compound; symmetry; case; functional; remark; result
beta-trisilicon tetranitride; -; Pd_Si center, charge +1, spin 1/2, about Cs symmetry, nucleus: Si with 4 N at 1.71 to 1.75 Å, 3.13 Å from the atom with the most spin; DD-PBE0 on HSE06 geometries; -; net spin on the atom (in its Voronoi cell) 0.002 electrons
zinc-blende GaAs; F-43m; As on Ga's site next to Ga on As's site, charge -1, spin 1/2, about C3v symmetry, nucleus: As with 4 Ga at 2.45 to 2.46 Å, 3.93 Å from the atom with the most spin, mean of 6 alike; hybrid DFT (HSE06); this charge is never the stable one; "net spin on the atom (in its Voronoi cell) 0.014 electrons; net s spin on the atom (in its PAW sphere) 0.003 electrons; net p spin on the atom (in its PAW sphere) 0.004 electrons"